{"formula": "As dangling bond (backed by two Ga and one As) with added NH2 near the interface of Al2O3 on As-terminated GaAs(001)", "case": "1.2 Å from interface 2 on the GaAs side, bottom As-terminated GaAs(001) surface in contact with Al₂O₃", "xc": "TASK", "remark": "one site in one model; a lower structure may be missing; the passivant also bonds to other atoms; the same calculation in HSE06 missed its lab check", "0/-1 CTL relative to the GaAs VBM [eV]": 1.51, "-1/-2 CTL relative to the GaAs VBM [eV]": 1.26}